DFT results

We ran r2SCAN with a full core hole on an O atom (of a hydroxyl; neighbours Ga at 1.88 Å (which has 4 O), In at 2.18 Å (6 O); H at 0.969 Å; 0.97 Å from the defect) at interstitial H (charge +1; as a hydroxyl; nearest metals Ga at 2.4 Å, In at 2.6 Å, Zn at 2.7 Å, Ga at 2.9 Å and Zn at 3.4 Å) in InGaZnO4 in a low-density amorphous state at 5.24 g/cm³ (spectral broadening 1 eV, measured ZnO peak used as the energy calibration standard) (remark: not checked against measurements; a learned potential made the glass) and found that its O K-edge XANES peak height (absolute cross section, peak 1 of 3) is 1.89 Mb, its σ_peak (O K-edge, 2nd of 3 peaks) is 0.84 Mb and its O K-edge absorption cross section at the 3rd of 3 peaks is 0.54 Mb.